Calculated properties

At the HLE17 level, bismuth(III) fluoride (BiF3) (No. 63) shows a strong-absorption onset (α = 10 μm⁻¹) of 6.418 eV, a reflectivity at 589 nm of 7.725 %, a real refractive index (589 nm) of 1.770, an extinction coefficient at 589 nm of 0.000, a real refractive index (193 nm) of 2.753 and an extinction coefficient at 193 nm of 0.146. As measured, BiF3 (cubic, Fm-3m) has a refractive index of 1.74 (at 589 nm).
At the TM level, antimony selenide bromide (SbSeBr) (No. 156) shows a strong-absorption onset (α = 10 μm⁻¹) of 1.952 eV, a reflectivity at 589 nm of 36.92 %, a real refractive index (589 nm) of 4.006, an extinction coefficient at 589 nm of 0.584, a real refractive index (193 nm) of 0.879 and an extinction coefficient at 193 nm of 1.918.
According to M06-2X, hexagonal tungsten silicide (No. 180) (+1% uniaxial strain along [0001]) has a strong-absorption onset (α = 10 μm⁻¹) of 3.513 eV, a reflectivity at 589 nm of 37.69 %, a real refractive index (589 nm) of 4.181, an extinction coefficient at 589 nm of 0.000, a real refractive index (193 nm) of 4.149 and an extinction coefficient at 193 nm of 2.430. As measured, unstrained WSi2 (C11b, I4/mmm) has a refractive index of 3.793 (single crystal, at 400 nm, in the basal plane, reflectivity and ellipsometry).
At the rMS-RPBEl level, As2SSe2 (No. 12) (remark: doubtful) shows a strong-absorption onset (α = 10 μm⁻¹) of 1.215 eV.
According to r²SCAN, As4GeS8 (F-43m) (at 4.5 GPa) has a strong-absorption onset (α = 10 μm⁻¹) of 1.862 eV, a reflectivity at 589 nm of 40.13 %, a real refractive index (589 nm) of 4.255, an extinction coefficient at 589 nm of 0.902, a real refractive index (193 nm) of 1.712 and an extinction coefficient at 193 nm of 2.193.
At the PBEsol level, BaCdO2 (No. 129) shows a strong-absorption onset (α = 10 μm⁻¹) of 2.786 eV, a reflectivity at 589 nm of 18.96 %, a real refractive index (589 nm) of 2.521, an extinction coefficient at 589 nm of 0.212, a real refractive index (193 nm) of 1.905 and an extinction coefficient at 193 nm of 1.341.
At the LDA level, Zr2PtS6 (No. 162) shows a strong-absorption onset (α = 10 μm⁻¹) of 1.438 eV, a reflectivity at 589 nm of 38.15 %, a real refractive index (589 nm) of 3.198, an extinction coefficient at 589 nm of 1.748, a real refractive index (193 nm) of 1.873 and an extinction coefficient at 193 nm of 1.534.
At the PBEsol level, CaGaNO (No. 29) shows a strong-absorption onset (α = 10 μm⁻¹) of 3.909 eV, a real refractive index (589 nm) of 2.356, a real refractive index (193 nm) of 2.447 and an extinction coefficient at 193 nm of 1.305.
According to DD-r2SCANH, cesium hexafluoroiodate(V) (CsIF6) (No. 148) has a strong-absorption onset (α = 10 μm⁻¹) of 7.815 eV, a reflectivity at 589 nm of 4.468 %, a real refractive index (589 nm) of 1.536, an extinction coefficient at 589 nm of 0.000, a real refractive index (193 nm) of 1.746 and an extinction coefficient at 193 nm of 0.000.
According to r2SCAN+D3(BJ), Li2BiSbS2Cl4 (No. 38) has a strong-absorption onset (α = 10 μm⁻¹) of 3.435 eV, a reflectivity at 589 nm of 20.04 %, a real refractive index (589 nm) of 2.621, an extinction coefficient at 589 nm of 0.000, a real refractive index (193 nm) of 1.397 and an extinction coefficient at 193 nm of 1.771.
According to DD-RSH-CAM, HP-clinoenstatite magnesium metasilicate (+1% biaxial strain in the (100) plane) has a strong-absorption onset (α = 10 μm⁻¹) of 10.21 eV, a reflectivity at 589 nm of 4.516 %, a real refractive index (589 nm) of 1.540, an extinction coefficient at 589 nm of 0.000, a real refractive index (193 nm) of 1.615 and an extinction coefficient at 193 nm of 0.000. Measurements on unstrained MgSiO3 (clinoenstatite) find a refractive index of 1.654 (at 589 nm, single value for biaxial crystal).
According to GW (G₀W₀@HSE06), Cd5HgSTe5 (No. 25) has a strong-absorption onset (α = 10 μm⁻¹) of 2.554 eV, a reflectivity at 589 nm of 25.45 %, a real refractive index (589 nm) of 2.990, an extinction coefficient at 589 nm of 0.353, a real refractive index (193 nm) of 1.826 and an extinction coefficient at 193 nm of 1.803.
According to PBEsol, K2MgCl2I2 (I4/mmm) (at 2 GPa) has a strong-absorption onset (α = 10 μm⁻¹) of 5.140 eV, a reflectivity at 589 nm of 11.12 %, a real refractive index (589 nm) of 2.000, an extinction coefficient at 589 nm of 0.000, a real refractive index (193 nm) of 2.707 and an extinction coefficient at 193 nm of 1.507.
At the r2SCAN+D3(BJ) level, C3H3BrO2 (No. 36) (at 3 GPa) shows a strong-absorption onset (α = 10 μm⁻¹) of 3.007 eV, a reflectivity at 589 nm of 13.45 %, a real refractive index (589 nm) of 2.158, an extinction coefficient at 589 nm of 0.000, a real refractive index (193 nm) of 1.871 and an extinction coefficient at 193 nm of 0.832.
At the HLE17 level, KAlSe2 (No. 140) (+2.4% biaxial strain in the (001) plane, other dimensions held) shows a strong-absorption onset (α = 10 μm⁻¹) of 4.486 eV, a reflectivity at 589 nm of 12.83 %, a real refractive index (589 nm) of 2.116, an extinction coefficient at 589 nm of 0.000, a real refractive index (193 nm) of 2.464 and an extinction coefficient at 193 nm of 1.652.
According to r²SCAN, Mg3SSe2 (No. 71) has a strong-absorption onset (α = 10 μm⁻¹) of 4.520 eV, a reflectivity at 589 nm of 18.30 %, a real refractive index (589 nm) of 2.495, an extinction coefficient at 589 nm of 0.000, a real refractive index (193 nm) of 2.756 and an extinction coefficient at 193 nm of 2.598.
At the rev-vdW-DF2 level, AlAsSiS (P3m1) (+1% biaxial strain in the (0001) plane, other dimensions held) shows a strong-absorption onset (α = 10 μm⁻¹) of 2.329 eV, a reflectivity at 589 nm of 32.75 %, a real refractive index (589 nm) of 3.654, an extinction coefficient at 589 nm of 0.267, a real refractive index (193 nm) of 1.513 and an extinction coefficient at 193 nm of 2.919.
According to HSE06+D3(BJ), Hf2SnS4Se2 (No. 156) (+1.5% biaxial strain in the (0001) plane, other dimensions held) has a strong-absorption onset (α = 10 μm⁻¹) of 2.605 eV, a reflectivity at 589 nm of 27.06 %, a real refractive index (589 nm) of 3.169, an extinction coefficient at 589 nm of 0.007, a real refractive index (193 nm) of 2.477 and an extinction coefficient at 193 nm of 1.705.
According to mTASK, In3Ga2AsSb4 (No. 44) has a strong-absorption onset (α = 10 μm⁻¹) of 1.798 eV, a reflectivity at 589 nm of 36.65 %, a real refractive index (589 nm) of 3.833, an extinction coefficient at 589 nm of 0.920, a real refractive index (193 nm) of 1.277 and an extinction coefficient at 193 nm of 2.458.
According to mTASK, potassium cyanide (KCN) (No. 9) (at 1 GPa) has a strong-absorption onset (α = 10 μm⁻¹) of 8.481 eV, a reflectivity at 589 nm of 3.068 %, a real refractive index (589 nm) of 1.425, an extinction coefficient at 589 nm of 0.000, a real refractive index (193 nm) of 1.549 and an extinction coefficient at 193 nm of 0.000. Measurements on KCN (cubic, Fm-3m) at ambient pressure find a refractive index of 1.41 (at 589 nm).
At the rev-vdW-DF2 level, antimonyl bromide (SbOBr) (No. 129) shows a strong-absorption onset (α = 10 μm⁻¹) of 2.848 eV, a reflectivity at 589 nm of 27.90 %, a real refractive index (589 nm) of 3.239, an extinction coefficient at 589 nm of 0.008, a real refractive index (193 nm) of 1.223 and an extinction coefficient at 193 nm of 1.879.
At the HSE06 level, stillwellite-type lead borophosphate (-1.2% biaxial strain in the (10-10) plane) shows a strong-absorption onset (α = 10 μm⁻¹) of 6.471 eV, a reflectivity at 589 nm of 8.474 %, a real refractive index (589 nm) of 1.821, an extinction coefficient at 589 nm of 0.000, a real refractive index (193 nm) of 2.419 and an extinction coefficient at 193 nm of 0.105.
At the WC level, BaCaNH (No. 186) shows a strong-absorption onset (α = 10 μm⁻¹) of 2.073 eV, a reflectivity at 589 nm of 31.15 %, a real refractive index (589 nm) of 3.436, an extinction coefficient at 589 nm of 0.533, a real refractive index (193 nm) of 1.665 and an extinction coefficient at 193 nm of 1.200.
At the PBEsol level, Zn3HgSe2Te2 (No. 38) shows a strong-absorption onset (α = 10 μm⁻¹) of 1.913 eV, a reflectivity at 589 nm of 33.81 %, a real refractive index (589 nm) of 3.594, an extinction coefficient at 589 nm of 0.783, a real refractive index (193 nm) of 1.754 and an extinction coefficient at 193 nm of 2.380.
At the M06-2X level, In3GaAs3P (Cm) shows a strong-absorption onset (α = 10 μm⁻¹) of 3.699 eV, a reflectivity at 589 nm of 21.82 %, a real refractive index (589 nm) of 2.753, an extinction coefficient at 589 nm of 0.000, a real refractive index (193 nm) of 3.323 and an extinction coefficient at 193 nm of 1.420.
At the B3LYP level, Ba2Mg2SiGe (No. 26) (remark: doubtful: the result may have an error that comes from the set-up or the analysis) shows a strong-absorption onset (α = 10 μm⁻¹) of 1.277 eV.
At the MS2 level, magnesium dicarbide (MgC2) (No. 136) (+1.6% biaxial strain in the (001) plane) shows a strong-absorption onset (α = 10 μm⁻¹) of 4.756 eV, a reflectivity at 589 nm of 13.77 %, a real refractive index (589 nm) of 2.180, an extinction coefficient at 589 nm of 0.000, a real refractive index (193 nm) of 2.374 and an extinction coefficient at 193 nm of 1.958.
At the r²SCAN level, InWN3 (No. 26) (on the lattice of YWN3) shows a strong-absorption onset (α = 10 μm⁻¹) of 2.098 eV, a reflectivity at 589 nm of 37.20 %, a real refractive index (589 nm) of 4.067, an extinction coefficient at 589 nm of 0.481, a real refractive index (193 nm) of 2.315 and an extinction coefficient at 193 nm of 1.686.
At the r2SCAN+rVV10 level, Bi3GaS3Te3 (No. 6) (+1.2% biaxial strain in the (001) plane) shows a strong-absorption onset (α = 10 μm⁻¹) of 1.779 eV, a reflectivity at 589 nm of 47.47 %, a real refractive index (589 nm) of 5.035, an extinction coefficient at 589 nm of 1.387, a real refractive index (193 nm) of 0.967 and an extinction coefficient at 193 nm of 1.554.
According to r²SCAN, anticotunnite dilithium oxide has a strong-absorption onset (α = 10 μm⁻¹) of 7.191 eV, a reflectivity at 589 nm of 6.441 %, a real refractive index (589 nm) of 1.680, an extinction coefficient at 589 nm of 0.000, a real refractive index (193 nm) of 2.012 and an extinction coefficient at 193 nm of 0.000. In the lab, Li2O (antifluorite (C1), Fm-3m) shows a refractive index of 1.644 (at 589 nm).
According to HSE06, Li2SrGeSe4 (No. 121) (at 1 GPa) has a strong-absorption onset (α = 10 μm⁻¹) of 3.869 eV, a reflectivity at 589 nm of 17.43 %, a real refractive index (589 nm) of 2.433, an extinction coefficient at 589 nm of 0.000, a real refractive index (193 nm) of 2.666 and an extinction coefficient at 193 nm of 1.794.
At the CAM-B3LYP level, chalcopyrite MgSiAs2 (I-42d) (+1.5% shear strain between [100] and [001]) shows a strong-absorption onset (α = 10 μm⁻¹) of 5.443 eV, a reflectivity at 589 nm of 18.60 %, a real refractive index (589 nm) of 2.517, an extinction coefficient at 589 nm of 0.000, a real refractive index (193 nm) of 3.471 and an extinction coefficient at 193 nm of 1.584.